formula, space group, theory, remark, result
Sn2AgPd2, "P3m1, No. 156", PBEsol, without LO-TO splitting, top zone-centre optical mode 203 cm⁻¹
PbSnTi6, "Amm2, No. 38", HISS, -, electronic density of states near the Fermi level (within about 0.4 eV) 0.648 states/eV per atom; mixing energy relative to Ti3Sn and Ti3Pb in the Cmcm structure 1.597 meV/atom